{"formula": "gaseous mmp", "case": "name: 1-methoxy-2-methyl-2-propoxyl radical", "xc": "G0W0@ωB97X-D3(BJ)//ωB97X-D3(BJ)", "remark": "not checked against measurements", "EB of occupied level 7 (numbered from the HOMO, degenerate levels grouped) [eV]": 12.9, "EB of occupied level 8 (numbered from the HOMO, degenerate levels grouped) [eV]": 13.2, "EB of occupied level 9 (numbered from the HOMO, degenerate levels grouped) [eV]": 13.3, "EB of occupied level 10 (numbered from the HOMO, degenerate levels grouped) [eV]": 13.5, "EB of occupied level 11 (numbered from the HOMO, degenerate levels grouped) [eV]": 13.8, "EB of occupied level 12 (numbered from the HOMO, degenerate levels grouped) [eV]": 14.1}
{"formula": "gaseous SiMe3(SH)", "case": "name: trimethyl(sulfanyl)silane", "xc": "G0W0@ωB97X-D3(BJ)//ωB97X-D3(BJ)", "EB of occupied level 7 (numbered from the HOMO, degenerate levels grouped) [eV]": 14.7, "EB of occupied level 8 (numbered from the HOMO, degenerate levels grouped) [eV]": 16.0}
{"formula": "gaseous MoCl3(OiPr)", "case": "name: trichloro(isopropoxo)molybdenum", "xc": "G0W0@ωB97X-D3(BJ)//ωB97X-D3(BJ)", "remark": "not checked against measurements", "EB of occupied level 7 (numbered from the HOMO, degenerate levels grouped) [eV]": 12.2, "EB of occupied level 8 (numbered from the HOMO, degenerate levels grouped) [eV]": 12.5, "EB of occupied level 9 (numbered from the HOMO, degenerate levels grouped) [eV]": 12.6, "EB of occupied level 10 (numbered from the HOMO, degenerate levels grouped) [eV]": 13.2, "EB of occupied level 11 (numbered from the HOMO, degenerate levels grouped) [eV]": 13.3, "EB of occupied level 12 (numbered from the HOMO, degenerate levels grouped) [eV]": 13.4}
{"formula": "gaseous Hacac", "case": "name: acetylacetone (enol)", "xc": "G0W0@ωB97X-D3(BJ)//ωB97X-D3(BJ)", "EB of occupied level 7 (numbered from the HOMO, degenerate levels grouped) [eV]": 14.8, "EB of occupied level 8 (numbered from the HOMO, degenerate levels grouped) [eV]": 14.8, "EB of occupied level 9 (numbered from the HOMO, degenerate levels grouped) [eV]": 15.2, "EB of occupied level 10 (numbered from the HOMO, degenerate levels grouped) [eV]": 15.6, "EB of occupied level 11 (numbered from the HOMO, degenerate levels grouped) [eV]": 16.4, "EB of occupied level 12 (numbered from the HOMO, degenerate levels grouped) [eV]": 16.8}
{"formula": "gaseous Cu(OEt)", "case": "name: ethoxocopper", "xc": "G0W0@ωB97X-D3(BJ)//ωB97X-D3(BJ)", "remark": "not checked against measurements", "EB of occupied level 7 (numbered from the HOMO, degenerate levels grouped) [eV]": 12.9, "EB of occupied level 8 (numbered from the HOMO, degenerate levels grouped) [eV]": 13.7, "EB of occupied level 9 (numbered from the HOMO, degenerate levels grouped) [eV]": 14.8, "EB of occupied level 10 (numbered from the HOMO, degenerate levels grouped) [eV]": 15.4, "EB of occupied level 11 (numbered from the HOMO, degenerate levels grouped) [eV]": 19.4, "EB of occupied level 12 (numbered from the HOMO, degenerate levels grouped) [eV]": 23.2}
{"formula": "gaseous Mo(NH2)2", "case": "name: diamidomolybdenum", "xc": "G0W0@ωB97X-D3(BJ)//ωB97X-D3(BJ)", "remark": "not checked against measurements", "EB of occupied level 7 (numbered from the HOMO, degenerate levels grouped) [eV]": 12.2, "EB of occupied level 8 (numbered from the HOMO, degenerate levels grouped) [eV]": 13.6, "EB of occupied level 9 (numbered from the HOMO, degenerate levels grouped) [eV]": 14.0, "EB of occupied level 10 (numbered from the HOMO, degenerate levels grouped) [eV]": 15.8, "EB of occupied level 11 (numbered from the HOMO, degenerate levels grouped) [eV]": 25.5}
{"formula": "gaseous Si3H8", "case": "name: trisilane", "xc": "G0W0@ωB97X-D3(BJ)//ωB97X-D3(BJ)", "EB of occupied level 7 (numbered from the HOMO, degenerate levels grouped) [eV]": 16.5, "EB of occupied level 8 (numbered from the HOMO, degenerate levels grouped) [eV]": 17.9, "EB of occupied level 9 (numbered from the HOMO, degenerate levels grouped) [eV]": 19.0}
{"formula": "gaseous ZrMeF", "case": "name: fluoro(methyl)zirconium", "xc": "G0W0@ωB97X-D3(BJ)//ωB97X-D3(BJ)", "remark": "not checked against measurements; a ground state's spin is unsure", "EB of occupied level 7 (numbered from the HOMO, degenerate levels grouped) [eV]": 14.8, "EB of occupied level 8 (numbered from the HOMO, degenerate levels grouped) [eV]": 21.5, "EB of occupied level 9 (numbered from the HOMO, degenerate levels grouped) [eV]": 33.9, "EB of occupied level 10 (numbered from the HOMO, degenerate levels grouped) [eV]": 36.1, "EB of occupied level 11 (numbered from the HOMO, degenerate levels grouped) [eV]": 37.3, "EB of occupied level 12 (numbered from the HOMO, degenerate levels grouped) [eV]": 38.2}
{"formula": "gaseous GaMe(nPr)", "case": "name: methyl(propyl)gallium", "xc": "G0W0@ωB97X-D3(BJ)//ωB97X-D3(BJ)", "remark": "not checked against measurements", "EB of occupied level 7 (numbered from the HOMO, degenerate levels grouped) [eV]": 13.0, "EB of occupied level 8 (numbered from the HOMO, degenerate levels grouped) [eV]": 13.7, "EB of occupied level 9 (numbered from the HOMO, degenerate levels grouped) [eV]": 13.9, "EB of occupied level 10 (numbered from the HOMO, degenerate levels grouped) [eV]": 15.2, "EB of occupied level 11 (numbered from the HOMO, degenerate levels grouped) [eV]": 15.8, "EB of occupied level 12 (numbered from the HOMO, degenerate levels grouped) [eV]": 19.3}
{"formula": "gaseous V(NEtMe)4", "case": "name: tetrakis(ethylmethylamido)vanadium", "xc": "G0W0@ωB97X-D3(BJ)//ωB97X-D3(BJ)", "remark": "not checked against measurements", "EB of occupied level 7 (numbered from the HOMO, degenerate levels grouped) [eV]": 10.6, "EB of occupied level 8 (numbered from the HOMO, degenerate levels grouped) [eV]": 11.1, "EB of occupied level 9 (numbered from the HOMO, degenerate levels grouped) [eV]": 12.1, "EB of occupied level 10 (numbered from the HOMO, degenerate levels grouped) [eV]": 12.7, "EB of occupied level 11 (numbered from the HOMO, degenerate levels grouped) [eV]": 13.6, "EB of occupied level 12 (numbered from the HOMO, degenerate levels grouped) [eV]": 13.6}
{"formula": "gaseous SiCl3(Me-amd)", "case": "name: trichloro(N,N'-dimethylacetamidinato)silane", "xc": "G0W0@ωB97X-D3(BJ)//ωB97X-D3(BJ)", "EB of occupied level 7 (numbered from the HOMO, degenerate levels grouped) [eV]": 11.9, "EB of occupied level 8 (numbered from the HOMO, degenerate levels grouped) [eV]": 12.7, "EB of occupied level 9 (numbered from the HOMO, degenerate levels grouped) [eV]": 13.1, "EB of occupied level 10 (numbered from the HOMO, degenerate levels grouped) [eV]": 13.8, "EB of occupied level 11 (numbered from the HOMO, degenerate levels grouped) [eV]": 14.0, "EB of occupied level 12 (numbered from the HOMO, degenerate levels grouped) [eV]": 14.7}
{"formula": "gaseous TiCl2(OtBu)", "case": "name: (tert-butoxo)dichlorotitanium", "xc": "G0W0@ωB97X-D3(BJ)//ωB97X-D3(BJ)", "remark": "not checked against measurements", "EB of occupied level 7 (numbered from the HOMO, degenerate levels grouped) [eV]": 12.5, "EB of occupied level 8 (numbered from the HOMO, degenerate levels grouped) [eV]": 12.8, "EB of occupied level 9 (numbered from the HOMO, degenerate levels grouped) [eV]": 12.9, "EB of occupied level 10 (numbered from the HOMO, degenerate levels grouped) [eV]": 13.3, "EB of occupied level 11 (numbered from the HOMO, degenerate levels grouped) [eV]": 13.7, "EB of occupied level 12 (numbered from the HOMO, degenerate levels grouped) [eV]": 14.0}
{"formula": "gaseous c-C4F8", "case": "name: octafluorocyclobutane", "xc": "G0W0@ωB97X-D3(BJ)//ωB97X-D3(BJ)", "EB of occupied level 7 (numbered from the HOMO, degenerate levels grouped) [eV]": 19.6}
{"formula": "gaseous GeHEt", "case": "name: ethylhydridogermanium", "xc": "G0W0@ωB97X-D3(BJ)//ωB97X-D3(BJ)", "EB of occupied level 7 (numbered from the HOMO, degenerate levels grouped) [eV]": 16.4}
{"formula": "gaseous WCl4(OH)", "case": "name: tetrachloro(hydroxo)tungsten", "xc": "G0W0@ωB97X-D3(BJ)//ωB97X-D3(BJ)", "remark": "not checked against measurements", "EB of occupied level 7 (numbered from the HOMO, degenerate levels grouped) [eV]": 13.3, "EB of occupied level 8 (numbered from the HOMO, degenerate levels grouped) [eV]": 13.5, "EB of occupied level 9 (numbered from the HOMO, degenerate levels grouped) [eV]": 13.6, "EB of occupied level 10 (numbered from the HOMO, degenerate levels grouped) [eV]": 13.7, "EB of occupied level 11 (numbered from the HOMO, degenerate levels grouped) [eV]": 14.3, "EB of occupied level 12 (numbered from the HOMO, degenerate levels grouped) [eV]": 14.4}
{"formula": "gaseous TiOF", "case": "name: fluorooxotitanium", "xc": "G0W0@ωB97X-D3(BJ)//ωB97X-D3(BJ)", "remark": "not checked against measurements", "EB of occupied level 7 (numbered from the HOMO, degenerate levels grouped) [eV]": 34.4}